{"compound": "C (110) (Fd-3m) on TbNiSb (110) (F-43m)", "method": "r2SCAN+rVV10 with HSE06 band edges", "remark": "4f levels left out", "valence band lineup (C measured from TbNiSb) [eV]": -1.11, "conduction band lineup (C measured from TbNiSb) [eV]": 3.75}